{"formula": "HfP2O6F2", "sg": "P-3m1", "xc": "rev-vdW-DF2", "remark": "doubtful", "hole effective mass (harmonic mean over directions) [mₑ]": 2.194}
{"formula": "ordered Ga0.8Al0.2As0.6Sb0.4", "sg": "Imm2", "case": "under an applied pressure of 2 GPa", "xc": "LAK", "hole effective mass (harmonic mean over directions) [mₑ]": 0.164}
{"formula": "AlLu3O6", "sg": "Cmc21", "xc": "r2SCAN", "remark": "doubtful", "hole effective mass (harmonic mean over directions) [mₑ]": 1.941}
{"formula": "GdY3Sc4O12", "sg": "Pm", "xc": "HISS", "hole effective mass (harmonic mean over directions) [mₑ]": 0.962, "maximum spin magnetic moment on a single atom [Bohr magnetons]": 6.920}